[PBE0-D3(BJ)//ωB97X-D3(BJ)] gas-phase dissociative ionization e⁻ + HfCp2(OH) → HfCp2⁺ + OH + 2 e⁻ (remark: not checked against measurements): thermochemical threshold energy at 0 K = 10.64 eV
[PBEsol on HSE06 geometries] beta-gallium(III) oxide (No. 12), Si-O pair (Si_{Ga}–O_{i}), charge 0, spin 1/2, on the Ga site with 4 O at a mean 1.84 Å, about C1 symmetry, nucleus: O with 3 Ga at 1.84 to 1.93 Å, 2.18 Å from the atom with the most spin (remark: this charge is never the stable one): isotropic ¹⁷O hyperfine coupling a = -30.3 MHz, axial ¹⁷O hyperfine coupling b (A∥ = a + 2b) = -23.8 MHz, quadrupole coupling eQVzz/h of ¹⁷O = 4.19 MHz, net spin on the atom (in its Voronoi cell) = 0.141 electrons
[ωB97M-V/SMD//B3LYP-D4 with no outer waters] aqueous [Ge(HPO4)(OH)3]⁻, tetrahedral, singlet, ligand bound by 1 phosphoryl O, protonated at phosphoryl O; ligand, in any protonation state: phosphate: Wiberg bond order from Ge to the ligand's phosphoryl O = 0.70, lowest Wiberg bond order from Ge to hydroxide = 0.78, highest Wiberg bond order from Ge to hydroxide = 0.81
[optB88-vdW//rev-vdW-DF2] the reaction CH3OH* → CH3* + OH* on Ru(10-11) (remark: not checked against measurements): reaction energy (each species adsorbed separately) = -1.20 eV
[r2SCAN with HSE06 band edges] α-Si3N4 (P31c), interstitial As, in the growth that favours it most, with chemical potentials relative to the elements of 0 eV for As (remark: a lower state may be missing; not checked against measurements): formation energy with Fermi level in mid gap = 5.73 eV
[binary-encounter-Bethe (BEB) theory on Hartree-Fock orbitals with an ωB97M-V threshold] gaseous WF2(OH), name: difluoro(hydroxo)tungsten (remark: not checked against measurements; Hartree-Fock's electronic state may differ from DFT's; a ground state's spin is unsure): electron-impact ionization rate coefficient (Maxwellian electrons, kT = 2 eV) = 2.5e-16 m³/s, electron-impact ionization rate coefficient (Maxwellian electrons, kT = 3 eV) = 1.6e-15 m³/s, electron-impact ionization rate coefficient (Maxwellian electrons, kT = 5 eV) = 9.4e-15 m³/s, electron-impact ionization rate coefficient (Maxwellian electrons, kT = 10 eV) = 4.9e-14 m³/s
[r2SCAN + T-matrix and Boltzmann transport] zinc-blende GeSi (F-43m), interstitial Ni, ordered model, neutral, 1e20 defects/cm³ (remark: this method missed its lab check; the real, disordered material conducts heat much less well; rough, as an atom is too loosely held to be harmonic): reduction of the lattice thermal conductivity at 300 K = 57 %, added thermal resistivity at 300 K = 11 m K/kW
[transition-state theory on r2SCAN+rVV10] amorphous HfO2 with 6.7 OH per 100 Å² of surface, butylamine adsorbed, in-plane cell area 1.19 nm² (remark: not checked against measurements; one patch of a glass that a learned potential made): Arrhenius activation energy of molecular desorption (250 °C) = 1.38 eV, log10 of the prefactor of molecular desorption in s⁻¹ (250 °C) = 18.2, log10 of the rate constant of molecular desorption in s⁻¹ (150 °C) = 1.8, log10 of the rate constant of molecular desorption in s⁻¹ (250 °C) = 5.0, log10 of the rate constant of molecular desorption in s⁻¹ (350 °C) = 7.1, log10 of the rate constant of molecular desorption in s⁻¹ (450 °C) = 8.6
[DFT-r2SCAN] amorphous In-Ga-Zn oxide (In:Ga:Zn = 1:1:2), O atom (bonded to 2 In and 2 Zn at 1.92 to 2.18 Å), defect-free, quenched sample 5 (remark: such values missed their lab check; a learned potential made the glass): quadrupole coupling C_Q of ¹⁷O = -2.35 MHz, field-gradient asymmetry η = 0.81
[optB88-vdW//r2SCAN+rVV10] clean W(110), Mo(CO)6 adsorbed on a full inhibitor layer of pyrrole (bound by pyrrole → C4H4N* + ½ H2; 4.7 per nm²), in-plane cell area 1.48 nm² (remark: not checked against measurements): molecular adsorption energy (negative if bound) = -0.80 eV
[transition-state theory on r2SCAN+rVV10] clean Cu(111), reaction [C2H3O2]* + AlMe2(OiPr) → Me* + [C2H3O2]AlMe(OiPr)* (AlMe2(OiPr) = isopropoxodimethylaluminium) at a full inhibitor layer of acetic acid (bound by AcOH → C2H3O2* + ½ H2; 6.7 per nm²), 1.48 nm² supercell, gas pressure 10 Pa (remark: not checked against measurements; a chelated product may be lower; from a constrained structure, not a true saddle; with estimated vibrations): log10 of the net rate per site in s⁻¹, ignoring competing reactions (150 °C) = -0.1, log10 of the net rate per site in s⁻¹, ignoring competing reactions (250 °C) = -0.4, log10 of the net rate per site in s⁻¹, ignoring competing reactions (350 °C) = -0.6
[DFT-HSE06] wurtzite cadmium selenide, C interstitial (remark: a lower state may be missing; this method missed its lab check on levels): zero phonon line (hole capture at charge 0) = 1.06 eV, relaxation energy (hole capture at charge 0) = 0.50 eV, mean phonon energy (hole capture at charge 0) = 47 meV, classical barrier to nonradiative capture (hole capture at charge 0) = 0.16 eV, emission peak if radiative (hole capture at charge 0) = 0.56 eV, emission width at 300 K (hole capture at charge 0) = 0.43 eV
[ωB97M-V//r2SCAN+rVV10] YF3(010), reaction Y* + 3 F* + 2 C2H6(g) → Y vacancy + YF(C2H5)2(g) + 2 HF(g) at a top Y atom (originally bonded to 8 F), 1.66 nm² cell (remark: r2SCAN+rVV10 missed its lab check on which materials etch): overall reaction energy per atom removed = 12.09 eV
[r2SCAN-D4//ωB97X-D3(BJ)] gas-phase dissociative electron attachment e⁻ + In(NMe3) → In⁻ + NMe3 (remark: not checked against measurements; an atom's spin-orbit lowering may be too small): thermochemical threshold energy at 0 K = -0.01 eV
[ωB97M-V//ωB97X-D3(BJ)] gas-phase ion-pair formation e⁻ + RhCp(PH3) → RhCp⁻ + PH3⁺ + e⁻ (remark: not checked against measurements; a ground state's spin is unsure): thermochemical threshold energy at 0 K = 10.73 eV
[DFT-r2SCAN] H_i in a-In-Ga-Zn-O (In:Ga:Zn = 2:2:1), E_F at CBM, ½H2 as reference state, 168-atom structure no. 3 (remark: a learned potential made the glass; the activation energy is too high, to judge by measurements): lowest formation energy plus long-range migration barrier (charge +1) = 0.12 eV
[scalar-relativistic r2SCAN] pair of neutral Na and Ba atoms in vacuum, lowest-lying state found, unrestricted orbitals: expectation value of S² (0.2 Å apart) = 0.75, expectation value of S² (0.25 Å apart) = 0.75, expectation value of S² (0.3 Å apart) = 0.75, expectation value of S² (0.35 Å apart) = 0.75, expectation value of S² (0.4 Å apart) = 0.77, expectation value of S² (0.45 Å apart) = 3.76
[DFT-PBEsol] polar Pca2₁ phase of ZrO2 with 3.12 cat.% Mg and compensating vacancies on 1.56% of O sites, film orientation (001), biaxial strain -1%, one Zr31MgO63 SQS, switching path: uniform, via Pbcm, oxygen through the cation planes (remark: the same calculation in r2SCAN+rVV10 missed its lab check; real films switch at far lower fields): intrinsic coercive field from the path's steepest slope (forward) = 14.4 MV/cm, intrinsic coercive field from the path's steepest slope (backward) = 14.4 MV/cm
[rev-vdW-DF2//r2SCAN+rVV10] clean (100) surface of TiN, etch step *Ti + *NH2 + HCl(g) → *Ti-Cl + NH3(g) (HCl turning NH2 into NH3; once the site has reacted with 2 HCl), 1.16 nm² slab cell (remark: not checked against measurements; a better way to the gas may need less): desorption energy of the gaseous product = 1.31 eV
[r2SCAN with a full core hole] melt-quenched amorphous InGaZnO4 (quench rate 3 K/ps), O atom (neighbours Ga at 1.85 Å (which has 4 O), Zn at 2.03 Å (4 O), Zn at 2.07 Å (4 O), Zn at 2.09 Å (4 O)), pristine structure from quench run 4, 1 eV line broadening, absolute energy scale set by the measured peak of ZnO (remark: such values missed their lab check; a learned potential made the glass): onset of the O K-edge absorption (where the cross-section reaches 0.25 Mb) = 532.60 eV, centroid of the O K-edge absorption (over 528 to 548 eV) = 538.41 eV, peak energy of the O K-edge absorption (1st of 2 peaks) = 534.9 eV, peak energy of the O K-edge absorption (2nd of 2 peaks) = 538.6 eV
[r2SCAN+rVV10] 2H-molybdenum disulphide, Hf-on-Mo substitution (remark: the spin is unsure): unpaired electrons (charge 0) = 0.0, unpaired electrons (charge -1) = 1, unpaired electrons (charge -2) = 0.0, local moment on the Hf atom (charge -1, in its PAW sphere) = 0.06 μB
[ωB97M-V//ωB97X-D3(BJ)] gaseous RhCp(CO)(NCMe), name: (acetonitrile)(carbonyl)(cyclopentadienyl)rhodium: C 2p share of the orbital emptied by vertical ionization = 47 %, Rh 4d share of the orbital emptied by vertical ionization = 46 %, O 2p share of the orbital emptied by vertical ionization = 4 %, root-mean-square radius of the orbital emptied by vertical ionization = 2.0 Å
[CCSD(T)//ωB97X-D3(BJ)] gas-phase dissociative electron attachment e⁻ + SiMe2(NMe2) → SiMe2⁻ + NMe2 (remark: not checked against measurements): thermochemical threshold energy at 0 K = 2.47 eV
[PBE0-D3(BJ)//ωB97X-D3(BJ)] gaseous Ta(vinyl)Cl4, name: tetrachloro(vinyl)tantalum (remark: not checked against measurements): vertical ionization energy = 10.19 eV, adiabatic ionization energy (the cation is rearranged) = 8.68 eV, vertical electron affinity = 1.97 eV, adiabatic electron affinity = 2.22 eV, anion vertical detachment energy = 2.48 eV